Calculated properties

- Mg2SrY (space group P4/mmm), neutral strontium vacancy, 32-atom supercell, referenced to the pure elements: PET-OMat-S (machine-learned potential) formation energy 1.50 eV
- CdMgO4Zn2 (space group Cmmm), neutral cadmium vacancy, 32-atom supercell, referenced to the pure elements: r²SCAN+D4 formation energy 4.49 eV
- As8Sc3Y5 (space group R-3m), neutral yttrium vacancy (site 2 of 3), 32-atom supercell, referenced to the pure elements: DFT-HSE06 (remark: doubtful: it includes the strain energy of another functional's geometry) formation energy 7.24 eV
- Al5InSb6 (space group Pm), neutral antimony-on-aluminum antisite (site 5 of 5), 24-atom supercell, referenced to the pure elements: DFT (LDA) (remark: doubtful: it includes the strain energy of another functional's geometry) formation energy 1.52 eV
- BaFSe2Y (space group P4/mmm), neutral yttrium vacancy, 30-atom supercell, referenced to the pure elements: DFT-r2SCAN formation energy 9.72 eV
- In5GaP3As3 (space group Pm), neutral In vacancy (site 4 of 5), 24-atom cell, from the pure elements: DFT-PBEsol (remark: doubtful) formation energy 3.71 eV
- Ti4Ir3 (space group P63/m), neutral C interstitial, 28-atom cell, Ti-rich: BEEF-vdW (remark: doubtful: it includes the strain energy of another functional's geometry) formation energy -1.08 eV
- Ge6Si9Sn (space group Pm), neutral tin-on-silicon antisite (site 2 of 9), 32-atom supercell, referenced to the pure elements: DFT-PBEsol formation energy 0.51 eV
- N6Ta3TiW2 (space group P3m1), neutral nitrogen vacancy (site 1 of 6), 48-atom supercell, referenced to the pure elements: DFT-r2SCAN formation energy 4.47 eV
- OScY3 (space group Pm-3m), neutral interstitial scandium, 35-atom supercell, referenced to the pure elements: r²SCAN-L (remark: doubtful: it includes the strain energy of another functional's geometry) formation energy 3.30 eV
- Ba2Zn4Ga3Si (space group P-4m2), neutral Ga vacancy (4-fold site), 30-atom cell, from the pure elements: MACE-MPA-0 (machine-learned potential) formation energy 0.57 eV
- AlVO4 (space group P2/c), neutral Li interstitial, 24-atom cell, from the pure elements: DFT-PBEsol formation energy -1.63 eV
- Ga2In2Se3Te, neutral selenium vacancy (site 2 of 3) in a sheet, 32-atom supercell, referenced to the pure elements: PET-MAD-S 1.6 (machine-learned potential) formation energy 2.34 eV
- Sc2InN (space group Cmcm), neutral N vacancy, 32-atom cell, from the pure elements: DFT-r2SCAN formation energy 4.59 eV
- Ga5AlN4P2 (space group P3), neutral P vacancy (next to 4 Ga), 36-atom cell, from the pure elements: rMS-RPBEl (remark: doubtful: it includes the strain energy of another functional's geometry) formation energy 2.03 eV
- MgO6WZn2 (space group R3), neutral tungsten vacancy, 40-atom supercell, referenced to the pure elements: DFT-HSE06 (remark: doubtful: it includes the strain energy of another functional's geometry) formation energy 17.03 eV
- TaV2Fe3 (space group P4/mmm), neutral V vacancy, 24-atom cell, from the pure elements: r²SCAN-L (remark: doubtful: it includes the strain energy of another functional's geometry) formation energy 2.66 eV
- GaPdRuZr (space group I-4m2), neutral ruthenium vacancy, 32-atom supercell, referenced to the pure elements: DFT-PBEsol formation energy 1.19 eV
- WPt5 (space group R32), neutral Pt-on-W antisite, 24-atom cell, Pt-rich: DFT-r2SCAN formation energy -0.15 eV
- Al7Ba2Ge (space group P-4m2), neutral carbon in an interstitial position, 40-atom supercell, referenced to the pure elements: DFT-PBEsol formation energy 1.19 eV
- As3In6P2Sb (space group C2), neutral indium-on-arsenic antisite (site 3 of 3), 36-atom supercell, referenced to the pure elements: DFT (LDA) (remark: doubtful: it includes the strain energy of another functional's geometry) formation energy 1.64 eV
- Sn3Ge3Se5Te (space group P3m1), neutral Sn vacancy (site 1 of 3), 36-atom cell, from the pure elements: DFT-HSE06 (remark: doubtful: it includes the strain energy of another functional's geometry) formation energy 0.20 eV
- Al7La3Mg2 (space group R-3m), neutral magnesium vacancy, 48-atom supercell, referenced to the pure elements: DFT-PBEsol formation energy 0.77 eV
- Al3GaLa2Pd4 (space group C222), neutral hydrogen in an interstitial position, 30-atom supercell, referenced to the pure elements: DFT-r2SCAN formation energy -0.08 eV